* In3NP2 in P3m1, (11-20) slab, 5.9 Å thin film: r²SCAN nearest-neighbor distance averaged over all atoms 2.321 angstrom, separation of the film's two opposite outermost atomic planes 4.707 angstrom, minimum distance between any two atoms 2.073 angstrom